DFT results

crystal & symmetry & functional & D(E) averaged from about 0.4 eV below to about 0.4 eV above E_F [states/eV per atom] \\
\hline
La2RuNi3 & R-3m & r2SCAN+SOC & 0.761 \\